r²SCAN+rVV10 gives La3ZnN (space group Pm-3m) an energy of formation of -0.8 eV per atom. r²SCAN+rVV10 predicts that C15H12BrN3O (space group P21) has an energy of formation of 0.0 eV per atom. DFT (r2SCAN) gives CuHf4S8 (space group F-43m) an energy of formation of -1.7 eV per atom. r²SCAN+U+rVV10 gives RbAg2MnBr6 (space group P1) an energy of formation of -0.9 eV per atom. r²SCAN+rVV10 predicts that Rb3PbNp3Se8 (space group R-3m) has an energy of formation of -1.5 eV per atom. DFT (r2SCAN) gives Ba6RhPt2Ag (space group R3) an energy of formation of -0.5 eV per atom. DFT (r2SCAN) gives Zr2Au (space group I4/mmm) an energy of formation of -0.5 eV per atom. DFT (r2SCAN) predicts that Cr5Te6 (space group P-31c) has an energy of formation of -0.4 eV per atom. DFT (r2SCAN) predicts that Mg14MnBi (space group P-6m2) has an energy of formation of 0.0 eV per atom. DFT (r2SCAN) predicts that MgAgAu2Zn (space group P21/m) has an energy of formation of -0.3 eV per atom. r²SCAN+rVV10 predicts that Rb2Y2SnS6 (space group C2/m) has an energy of formation of -1.7 eV per atom. DFT (r2SCAN) gives Mg3MnN3 (space group P63/mmc) an energy of formation of -0.7 eV per atom.